At the DFT (PBEsol) level, half-Heusler SnCoTa shows a net moment of 0.00 μB per atom.

At the r2SCAN meta-GGA level, trigonal yttrium cadmium gallium silicide Y₃Cd₂Ga₄Si₂ in P3̄m1, no. 164 shows a net moment of 0.00 μB per atom.

According to HSEsol, tetragonal Be₇Cu₁₆SrGe₈Te₃₂ in P4̄, no. 81 has a net moment of 0.00 μB per atom.

At the HSE06 hybrid DFT level, Li2ZnZr2N4 in P3m1 shows a net moment of 0.00 μB per atom.

At the r2SCAN meta-GGA level, trigonal Ga₄Mg₂O₂S₅Cl₂ in P3̄m1, no. 164 shows a net moment of 0.00 μB per atom.

At the HSE06 hybrid DFT level, monoclinic Sr₇Ag₇CuCdAs₈O₃₂ in Cm, no. 8 shows a net moment of 0.00 μB per atom.

According to r2SCAN meta-GGA, tetragonal calcium lanthanum ruthenium silicide CaLaRu₄Si₄ in P4/mmm, no. 123 has a net moment of 0.00 μB per atom.

According to r²SCAN+U, InVO4 in Cmcm has a net moment of 0.00 μB per atom.

At the rev-vdW-DF2 level, hexagonal Pd-Cu-In compound PdCuIn₂ in P6₃/mmc, no. 194 shows a net moment of 0.00 μB per atom.

According to r2SCAN meta-GGA, trigonal ZnCaLiSiC₆ in P3̄m1, no. 164 has a net moment of 0.00 μB per atom.

At the r2SCAN meta-GGA level, KAl7Si2F30 in R-3m shows a net moment of 0.00 μB per atom.

According to DFT (PBEsol), trigonal titanium cadmium boride Ti₃Cd₂B₄ in P3̄m1, no. 164 has a net moment of 0.00 μB per atom.

As measured, Fe2O3 (γ (cubic, spinel type), Fd-3m) has a saturation moment per atom of 0.478 μB (at saturation). According to r²SCAN+U+rVV10, monoclinic iron oxide Fe₂O₃ in C2/m, no. 12 has a net moment of 0.00 μB per atom.

At the r2SCAN meta-GGA level, tetragonal Hf₃H₂S₂ in I4̄m2, no. 119 shows a net moment of 0.00 μB per atom.

According to r2SCAN meta-GGA, Na2Mo3O10 in C2/c has a net moment of 0.00 μB per atom.

At the r2SCAN meta-GGA level, orthorhombic K-La-Fe-Co compound KLaFe₄Co₂ in Amm2, no. 38 (remark: the magnetic order is undecided) shows a net moment of 1.71 μB per atom.